DFT results

Formula & Symmetry & Theory & Frequency of the lowest Γ-point optical mode (negative values denote imaginary frequencies) [cm^-1] & ε$_∞$ (isotropic average) & Directionally averaged long-wavelength refractive index \\
\hline
scandium niobate & C2/m & PBEsol & 82.60 & 4.663 & 2.159 \\